Calculations on the point defect Bi$_\text{Mn}$ in tetragonal MnFe$_{2}$Al (I4/mmm) (1 in 8) with PET-OMat-S (machine-learned potential) yield a substitution energy of 2.73 eV.
With LDA, we obtain for the point defect Mo$_\text{Fe}$ in orthorhombic FeCuGe$_{4}$ (Fmmm) (1 in 4) (remark: doubtful: it includes the strain energy of another functional's geometry) a substitution energy of 1.07 eV.